Calculated properties

Co2Sc3Ge3 in #63 by r²SCAN => Neel temperature 152 K
AlIrMg2Ba in #123 by r²SCAN => cohesive energy 3.68 eV/atom, states at Fermi level 0.32 per eV per atom, unenhanced Sommerfeld coefficient 3.80 mJ/(mol K²), formation energy with spin-orbit coupling -0.438 eV/atom
TiCs2Se3 in #63 by r²SCAN+rVV10 shifted to the HSE06 gap => direct absorption at 589 nm 6.6 per μm
FeCoMgO4 in #91 by r²SCAN+U => volume 9.9 Å³/atom
CaMg6VO8 in P4/mmm by r²SCAN => slowest magnon speed 0.70 km/s
MnTlAs3S6 in #159 by r²SCAN => rms displacement along one axis at 0 K (Tl) 0.050 Å, rms displacement along one axis at 0 K (Mn) 0.054 Å, rms displacement along one axis at 0 K (As) 0.049 Å, rms displacement along one axis at 0 K (S) 0.059 Å
FeRb4S4 in #137 by r²SCAN + spin-orbit coupling => orbital moments (spins along c, Fe) 0.023 μB, orbital moments (spins along c, S) 0.004 μB, orbital moments (spins along a, Fe) 0.036 μB
BaMgO2 in Cmcm, Nd on Ba's site by r²SCAN with HSE06 band edges (remark: further charges may be stable; 4f levels left out) => transition level below conduction band (+1/0) 0.49 eV
Ga2BaSiSe6 in #1 by r²SCAN+rVV10 => rms displacement at 298 K (Ba, a) 0.149 Å, rms displacement at 298 K (Ba, b) 0.151 Å, rms displacement at 298 K (Ba, c) 0.150 Å, rms displacement at 298 K (Ga, a) 0.112 Å, rms displacement at 298 K (Ga, b) 0.105 Å, rms displacement at 298 K (Ga, c) 0.105 Å
IrMo2Nb3 in #65, 193Ir Mössbauer spectrum by r²SCAN => quadrupole splitting (Ir) 3.71 mm/s, field gradient Vzz (Ir) 24.0 ×10²¹ V/m², field gradient's asymmetry (Ir) 0.13
Na3GdC3O9 in #40 by r²SCAN => rms displacement along one axis at 298 K (Na) 0.122 Å, rms displacement along one axis at 298 K (Gd) 0.075 Å, rms displacement along one axis at 298 K (C) 0.094 Å, rms displacement along one axis at 298 K (O) 0.117 Å
lanthanum indium oxide in #194, holes by HSE06 + spin-orbit coupling => highest power factor over relaxation time (900 K) 62 ×10¹⁰ W/(m K² s)
YCeNa2F8 in #119 by HSE06 => sizes of the largest moments within atomic spheres (Ce) 0.95 μB
Al2La6C in #225 by r²SCAN => plasma frequency 2.54 eV, rms Fermi velocity 3.78 ×10⁵ m/s, resistivity times mean free path 31.0 ×10⁻¹⁶ Ω m²
PuCeRb2Se4 in #10 by r²SCAN+rVV10 => electron mass (along b) 7.7 m_e, electron mass (at 2° from a) 9.6 m_e
HgAg2SiTe2Se2 in #5 by r²SCAN+rVV10 => rms displacement along one axis at 298 K (Ag) 0.223 Å, rms displacement along one axis at 298 K (Hg) 0.208 Å, rms displacement along one axis at 298 K (Si) 0.116 Å, rms displacement along one axis at 298 K (Te) 0.155 Å, rms displacement along one axis at 298 K (Se) 0.144 Å
CoRb2Te3O12 in #166 by r²SCAN => energy of formation -1.27 eV/atom
BiIrZr in #216 by GW (G0W0 from r²SCAN) => calculated least direct gap 0.67 eV, calculated band gap with spin-orbit coupling 0.54 eV, calculated least direct gap with spin-orbit coupling 0.54 eV
MnMg2Se3 in #44 by r²SCAN+rVV10 => rms displacement at 298 K (Mg, a) 0.127 Å, rms displacement at 298 K (Mg, b) 0.128 Å, rms displacement at 298 K (Mg, c) 0.133 Å, rms displacement at 298 K (Mn, a) 0.130 Å, rms displacement at 298 K (Mn, b) 0.126 Å, rms displacement at 298 K (Mn, c) 0.130 Å
6R-calcium disilicide in #166, holes by HSE06 + spin-orbit coupling => Seebeck coefficient at 600 K (doping 1e+21 per cm³) -19 μV/K
Pd3AuIn in Cmcm, 197Au Mössbauer spectrum by r²SCAN => quadrupole splitting (Au) -1.48 mm/s, field gradient Vzz (Au) -13.7 ×10²¹ V/m², field gradient's asymmetry (Au) 0.29
Sn9Au4Ca11 in #65 by r²SCAN => field gradient Vzz (Au) 21.8 ×10²¹ V/m², field gradient's asymmetry (Au) 0.51, quadrupole coupling size (Au) 288 MHz, highest NQR line (Au) 150 MHz
AgAuTeS3 in P21/m, 197Au Mössbauer spectrum by r²SCAN => quadrupole splitting (Au) 2.82 mm/s, field gradient Vzz (Au) 26.5 ×10²¹ V/m², field gradient's asymmetry (Au) 0.15
Nb2Se3 on SiGe(001) by r²SCAN => interface energy 0.80 J/m²